According to HSE06 on r2SCAN geometries, an O atom (bonded to 1 In, 1 Ga and 2 Zn; to 1 In, 1 Ga and 1 Zn without the defect; 2.24 Å from the defect) at an O vacancy holding one H (charge +1; as H on metal; the missing O was bonded to 1 Ga and 2 Zn; nearest metals Ga at 1.7 Å, Zn at 1.8 Å, Zn at 2.4 Å, Zn at 3.3 Å and Zn at 3.4 Å) in a-InGaZnO4 at a low density of 5.53 g/cm³ (remark: such values missed their lab check; a learned potential made the glass) has an electric quadrupole coupling constant C_Q of the O-17 nucleus of -2.49 MHz.